{"formula": "cubic MnPd2Bi", "sg": "Fm-3m", "xc": "r²SCAN+rVV10", "largest atomic magnetic moment [μ_B]": 4.31, "spontaneous magnetization [T]": 0.75, "magnitude of the spin polarization at the Fermi level [%]": 9, "lowest energy among non-FM spin configurations, referenced to FM [meV per magnetic atom]": 34}
{"formula": "orthorhombic BaNiP2", "sg": "Cmcm", "xc": "r2SCAN meta-GGA", "formation energy [eV per atom]": -0.92}
{"formula": "rhombohedral Sr2BiFeO6", "sg": "R3", "xc": "r²SCAN+U", "remark": "the magnetic order is undecided", "largest atomic magnetic moment [μ_B]": 3.86, "spontaneous magnetization [T]": 0.34, "lowest energy among non-FM spin configurations, referenced to FM [meV per magnetic atom]": 0.0}
{"formula": "ScPd6Cu", "sg": "Fm-3m", "xc": "r2SCAN meta-GGA", "computed bandgap [eV]": 0.00}